Computed values

At the r2SCAN ΔSCF on HSE06 geometries level, a Ga atom (bonded to 4 N at 1.91 to 1.95 Å; 3.8 Å from the defect's centre; 1.0 Å into the GaN from the interface at the Ga face (0001) of GaN) at interstitial H (charge -1; 2.3 Å into the Al0.25Ga0.75N from the interface at the Ga face (0001) of GaN) in a stack of Al<sub>0.25</sub>Ga<sub>0.75</sub>N coherently grown on (0001)-oriented GaN (remark: atoms' shifts narrowly missed their lab check; one small model of the interface; the alloy is an ordered stand-in) shows a core-level Ga 2p binding-energy shift (relative to the mean line inside the GaN without the defect) of -0.40 eV. According to DFT-PBEsol, diffusion of the pair of substitutional Ti and a vacancy on Ni sites along the Σ7 (321)[-111] symmetric tilt grain boundary in CsCl-type NiAl (remark: not checked against measurements) has a segregation energy from the same defect in bulk NiAl (negative if bound) of -1.11 eV. According to DD-r2SCAN, Cu substituting for Al in rhombohedral AlLaO<sub>3</sub> (total spin moment of 1 μB in the -1 charge state and 0 μB in the -2 charge state) (remark: such values missed their lab check) has a vertical photoionization energy (electron release from charge -2) of 2.46 eV, a vertical emission energy if radiative (hole capture at charge -2) of 3.78 eV and a vertical photoionization energy (hole release from charge -1) of 6.20 eV. According to HSE06 on r2SCAN geometries, an O atom (bonded to 3 In and 1 Zn; 2.59 Å from the defect) at interstitial H (charge -1; as H on metal; nearest metals In at 1.9 Å, In at 2.0 Å, In at 2.7 Å, In at 2.9 Å and In at 3.5 Å) in amorphous In-Ga-Zn oxide (In:Ga:Zn = 4:1:1) (remark: such values missed their lab check; a learned potential made the glass; usually not the lowest form at this charge) has a quadrupole coupling C_Q of ¹⁷O of -1.85 MHz. According to PBEsol on HSE06 geometries, Cl on O's site next to Ga on Zr's site in monoclinic ZrO2 (P21/c) (charge -1, spin 1/2, on the O site with 3 Zr at a mean 2.09 Å, about C1 symmetry, nucleus: O with 4 Zr at 2.12 to 2.30 Å, 2.12 Å from the atom with the most spin) (remark: this charge is never the stable one) has an isotropic ¹⁷O hyperfine coupling a of 2.05 MHz, an axial ¹⁷O hyperfine coupling b (A∥ = a + 2b) of -5.54 MHz and a net spin on the atom (in its Voronoi cell) of 0.065 electrons. At the DFT-HSE06 level, the vacancy–W complex (V<sub>O</sub>–W<sub>Hf</sub>) in monoclinic HfO<sub>2</sub> (charge -2, spin 1, on the O site with 3 Hf at a mean 2.08 Å, about C1 symmetry, nucleus: O with 3 Hf at 2.08 to 2.22 Å and 1 W at 2.18 Å, 2.18 Å from the atom with the most spin) (remark: the ground state is unsure) shows an isotropic ¹⁷O hyperfine coupling a of -0.04 MHz, an axial ¹⁷O hyperfine coupling b (A∥ = a + 2b) of -3.17 MHz, a quadrupole coupling eQVzz/h of ¹⁷O of -1.89 MHz, a field-gradient asymmetry η of 0.83, a net spin on the atom (in its Voronoi cell) of 0.074 electrons and a net p spin on the atom (in its PAW sphere) of 0.017 electrons. At the DFT-PBEsol level, Co diffusion along the Σ13 (320)[001] symmetric tilt grain boundary in fcc Cu (remark: the same calculation in r2SCAN missed its lab check) shows a migration barrier of the pair of substitutional Co and a vacancy on Cu sites (along [001]) of 0.57 eV and a migration barrier of the Co interstitial or interstitialcy (along [001]) of 1.00 eV. According to r2SCAN on HSE06 geometries, Na substituting for Al in AlN (charge +1, spin 3/2, about C3v symmetry, nucleus: Al with 4 N at 1.87 to 1.88 Å, 1.88 Å from the atom with the most spin, mean of 6 alike) (remark: the isotropic part lacks core polarization) has an isotropic ²⁷Al hyperfine coupling a of -8.94 MHz and an axial ²⁷Al hyperfine coupling b (A∥ = a + 2b) of 0.24 MHz. At the transition-state theory on r2SCAN+rVV10 level, a single Co adatom on Mo(110) with 0.25 ML Mg substituted into the top layer (remark: not checked against measurements; functionals disagree on its spin; the added element's arrangement is assumed) shows a rate per path of hopping in the easiest direction (25 °C) of 4.4e-05 s⁻¹, a rate per path of hopping in the easiest direction (100 °C) of 0.13 s⁻¹, a rate per path of hopping in the easiest direction (250 °C) of 1200 s⁻¹ and a rate per path of hopping in the easiest direction (400 °C) of 180000 s⁻¹. According to B3LYP-D4/C-PCM, the second transition state in the aqueous cleavage of the Si-N bond of Si(NH<sub>2</sub>)<sub>2</sub>(OH)-N(SiH<sub>3</sub>)<sub>2</sub> (a silicon nitride cluster model) by H<sub>3</sub>PO<sub>4</sub> with H<sub>3</sub>O⁺ (3 further explicit waters, etchant at 1 mol/L, its parts already together, associative path; at this point: H transfer) has a Si-N distance (bond to the leaving group) of 1.737 Å and a magnitude of the imaginary frequency of 214 cm-1. At the PBEsol on r2SCAN+rVV10 geometries level, a wurtzite-phase Al<sub>0.86</sub>B<sub>0.14</sub>N(0001) layer between two iridium (111) contacts held at the same potential (MFM stack with abrupt interfaces, single-domain FE of 8 cation layers, lower-fraction cation in ordered zigzag chains, FCC iridium strained to the FE lattice) (remark: the same calculation in r2SCAN+rVV10 missed its lab check; includes any change in the interface's bonding) shows a change in the electron barrier on polarization switching (pointing away from the electrode minus toward it) of 0.60 eV. At the RPBE//rev-vdW-DF2 level, the reaction Co(acac)2(g) + 2 SiH3CH3(g) → CoSi2(s) + 2 CH3CCH(g) + C2H4(g) + 2 HCHO(g) + 2 CO(g) + 5 H2(g) (acac: acetylacetonate) (remark: this method missed its lab check, putting depositions too far uphill) shows an electronic reaction energy of 7.58 eV, a reaction free energy with each gas at 1 bar (200 °C) of 0.46 eV, a reaction free energy with each gas at 1 bar (300 °C) of -0.80 eV and a reaction free energy with each gas at 1 bar (400 °C) of -2.07 eV. According to DFT-HSE06, Rh on Al's site in alpha-Al2O3 (R-3c) (charge -1, spin 1/2, about C1 symmetry, nucleus: Rh with 6 O at 2.03 to 2.21 Å, part of the defect and with the most spin) (remark: transition-metal guests' couplings missed their lab check; the orbital term is left out, and may be large) has a principal ¹⁰³Rh hyperfine value (smallest in size) of -3.45 MHz, a principal ¹⁰³Rh hyperfine value (middle in size) of 76.6 MHz, a principal ¹⁰³Rh hyperfine value (largest in size) of 79.5 MHz and a core-polarization part of the isotropic ¹⁰³Rh hyperfine coupling of 16.1 MHz. At the DFT-HSE06 level, interstitial P in MgAl2O4 spinel (Fd-3m) (remark: this charge state isn't settled) shows a distance from the P atom to its nearest neighbour, O (charge +3) of 1.59 Å, a distance from the P atom to its nearest neighbour, O (charge 0) of 1.62 Å and a distance from the P atom to its nearest neighbour, O (charge -1) of 1.68 Å. According to HSEsol, Al on Si's site next to Ti on Hf's site in HfSiO4 (I41/amd) (in its lowest form at each charge) (remark: the supercell may bias an open shell's anisotropy; not checked against measurements) has a lowest principal value of the elastic dipole (positive if it expands the crystal) (charge +1, Fermi level at the valence band top) of -6.8 eV, a middle principal value of the elastic dipole (positive if it expands the crystal) (charge +1, Fermi level at the valence band top) of -1.7 eV and a highest principal value of the elastic dipole (positive if it expands the crystal) (charge +1, Fermi level at the valence band top) of 4.6 eV. According to optB88-vdW//rev-vdW-DF2, the reaction Mo((CH3)3CNH2)((CH3)3CN)(NH)* → Mo((CH3)3CN)(NH)* + (CH3)3CNH2* on Mo/N-terminated β-Mo2N(001) (remark: the same calculation in rev-vdW-DF2 missed its lab check) has an activation barrier from the adsorbed reactant of 0.50 eV. At the PBEsol (partly with r2SCAN force constants) + T-matrix and Boltzmann transport level, Sc substituting for C in 4H-SiC (P6<sub>3</sub>mc) (4H host, Sc at a hexagonal C site (off-site relaxed, interstitial + vacancy-like), charge +3, 2 unpaired electrons, without free-carrier scattering, 1e20 defects per cm³) (remark: the same calculation in r2SCAN missed its lab check on dopants that give free carriers; the defect's scattering is probably a little low; leaves out scattering by the defect's spin or reorientation; from a small supercell, whose images affect the defect strongly) shows a mean phonon-defect scattering rate from the force-constant change alone (2 THz) of 1.0 ns⁻¹, a mean phonon-defect scattering rate from the force-constant change alone (3 THz) of 8.5 ns⁻¹, a mean phonon-defect scattering rate from the force-constant change alone (4 THz) of 98 ns⁻¹, a mean phonon-defect scattering rate from the force-constant change alone (6 THz) of 170 ns⁻¹, a mean phonon-defect scattering rate from the force-constant change alone (8 THz) of 170 ns⁻¹ and a mean phonon-defect scattering rate from the force-constant change alone (12 THz) of 210 ns⁻¹. According to DFT (LDA), Mg-doped polar orthorhombic (Pca2_1) ZrO<sub>2</sub> with Mg on 3.12% of cation sites, compensating vacancies on 1.56% and uncompensated vacancies on 1.56% of the O sites (unstressed, disorder represented by a single Zr<sub>31</sub>MgO<sub>62</sub> quasirandom cell) (remark: not checked against measurements) has a Hill bulk modulus of 215 GPa and a Hill shear modulus of 99 GPa. According to BEEF-vdW on rev-vdW-DF2 geometries, an ordered monolayer of the sulfonic acid C4H10O3S (R-SO3H → RSO3* + H*, R = butyl, H* on a surface anion) on bare (110)-oriented RuO<sub>2</sub> surface (3.4 molecules/nm², 2 per cell) (remark: not checked against measurements; r2SCAN+rVV10's magnetism here may be an artefact; without spin, though the layer may be magnetic) has a reaction energy per molecule (from the uncoated surface and the gas, negative if favourable) of -2.32 eV. At the DFT-PBEsol level, a supported Re_2 cluster on a single layer of MoSe<sub>2</sub> (lowest-energy isomer identified, without surface reaction) (remark: the same calculation in r2SCAN+rVV10 missed its lab check; rests on an intact structure that is metastable against reacting with the surface) shows a binding energy per atom against isolated adatoms (positive if bound) of 1.64 eV, an energy to detach one atom as an isolated adatom of 3.27 eV, an energy per atom relative to the bulk metal of 5.21 eV and a binding energy per atom against free atoms (positive if bound) of 3.57 eV. According to DFT-r2SCAN, an O atom (bonded to 2 In, 1 Ga and 1 Zn; 3.46 Å from the defect) at an O vacancy holding one H (charge +1; as H on metal; the missing O was bonded to 2 Ga and 1 Zn; nearest metals Ga at 1.9 Å, Ga at 1.9 Å, Zn at 2.3 Å, Zn at 3.6 Å and Zn at 3.7 Å) in amorphous indium gallium zinc oxide with an atomic ratio of In:Ga:Zn = 1:4:1 (remark: not checked against measurements; a learned potential made the glass; without the cell's charged background, about 0.2 eV higher per unit of positive charge; with the core hole its sign may differ) has an initial-state O 1s binding-energy shift (relative to its element's mean in the defect-free film) of -0.37 eV and an initial-state O 1s binding-energy shift (relative to the same atom without the defect) of 0.13 eV. According to DFT-HSE06, the vacancy–Ag complex (V<sub>Zn</sub>–Ag<sub>Zn</sub>) in ZnO (total spin moment of 1 μB in the 0 charge state and 0 μB in the -1 charge state) has a transition level above valence band (0/-1) of 0.73 eV and a transition level below conduction band (0/-1) of 1.82 eV. According to TASK, extra O atom at an interstitial site near the amorphous HfO<sub>2</sub>/amorphous Al<sub>2</sub>O<sub>3</sub> interface (1.8 Å from interface 1 in a-HfO<sub>2</sub>, coordinated by 2 Al and 1 O in the +2 charge state and by 4 Al in the -2 charge state) (remark: one site in one model; the glass itself may hold the carrier; the defect moves or rebonds away from this site; not converged with the cell's size; its depth differs with its charge; the same calculation in HSE06 missed its lab check) has a transition level above valence band of amorphous HfO2 (0/-2) of 0.81 eV. According to DFT-PBEsol, the band of the Ge-Si stretch of SiH3 bonded to Ge (one mode per cell) at the reacting site after the step SiH3Cl(g) → SiH3* + Cl* (at the two atoms of one dimer (bare Ge and bare Ge)) on (001) face of silicon (2×1 structure, rest of the surface covered with H) (slab model with a cell area of 2.4 nm²) (remark: not checked against measurements; the product may have lower forms; rough, from few k-points) has an infrared intensity (per cell, summed over both in-plane directions) of 0.4 km/mol. According to harmonic transition-state theory on RPBE//rev-vdW-DF2, the reaction CH3CHCH2* → CH2CHCH2* + H* on N/Ti-terminated TiN(100) has a log10 of the backward rate constant in s⁻¹ (300 °C, per site at unit coverages) of 5.8 and a log10 of the reaction probability per collision from the gas (300 °C) of -17.2. At the ωB97M-V/C-PCM//B3LYP-D4 level, the aqueous cleavage of the Si-C bond of Si(OH)2F-CH2SiH3 (a cluster model of SiC or SiCO) by HF with H3O⁺ (associative mechanism, not the lowest pathway located, 3 additional explicit waters, preformed etchant complex at 1 mol/L) (remark: this method missed its lab check) shows a Gibbs energy barrier at 25 °C (largest rise from the reactants or any minimum reached first) of 158.8 kJ/mol. According to rev-vdW-DF2, atomic H adsorbed on Al-terminated γ-TiAl(110) precovered with 4.4 N(CH3)2 per nm² (periodic surface cell of 1.37 square nanometres) has a net Bader charge on the adsorbate of -0.77 e, a work function change on adsorption of 0.01 eV and a highest harmonic wavenumber of the adsorbate of 1249 cm-1. At the ωB97X-D3(BJ) level, the transition state of the gas-phase reaction Mo(N(CH3)2)4 + Si(NH2)4 → Mo(NHSi(NH2)3)(N(CH3)2)3 + HN(CH3)2 (singlet path; second reactant: a molecular model of an amino group; surface modeled: silicon nitride) (remark: another of the model's groups binds in the highest saddle, which may lie too low) shows a Mo-N distance (breaking bond) of 2.24 Å, a Mo-N Mayer bond order (breaking bond) of 0.51, a H-N distance (breaking bond) of 1.21 Å, a H-N Mayer bond order (breaking bond) of 0.53, a Mo-N distance (forming bond) of 2.33 Å and a Mo-N Mayer bond order (forming bond) of 0.40. At the DFT-HSE06 level, F substituting for S in 3R-MoS<sub>2</sub> (R3m) (3a site, CN = 3 (Mo), d<sub>avg</sub> = 2.40 Å) (remark: a charge may not be stable; this method missed its lab check) shows a transition level below conduction band (0/-1) of 0.06 eV. At the ωB97M-V/C-PCM//B3LYP-D4 level, the aqueous cleavage of the Si-Si bond of Si(NH2)3-SiH3 (a cluster model of silicon-rich nitride) by water (3 further explicit waters, in pure water, an alternative to the lowest path found, associative path) (remark: this method missed its lab check) shows a Gibbs energy barrier at 25 °C (largest rise from the reactants or any minimum reached first) of 79.7 kJ/mol. According to LAK on r2SCAN geometries, a Ga atom (bonded to 5 O; 3.73 Å from the defect) at interstitial H (charge +1; as a hydroxyl; nearest metals In at 2.6 Å, In at 2.6 Å, In at 2.6 Å, Zn at 2.7 Å and Zn at 3.0 Å) in amorphous InGaZnO4 (cooled at 3 K/ps) (remark: such values missed their lab check; a learned potential made the glass) has a quadrupole coupling C_Q of ⁷¹Ga of -6.3 MHz. At the r2SCAN ΔSCF level, an O atom (bonded to 1 Si at 1.71 Å and 2 Al at 2.00 Å; bonded to the added Si; 3.8 Å into the amorphous Al2O3 from the electrode's outer plane) at Si on Al's site (2.2 Å into the amorphous Al2O3 from the electrode's outer plane) in a stack of sandwich of non-crystalline Al<sub>2</sub>O<sub>3</sub> between TiN(001) slabs (oxygen content raised by 5.2 atoms per nm²) (remark: atoms' shifts narrowly missed their lab check; one small model of the interface; the stack has a lower, rebuilt form; the oxide's binding energies are probably too high) shows a core-level O 1s binding energy (from the Fermi level, calibrated to one measured line) of 530.71 eV.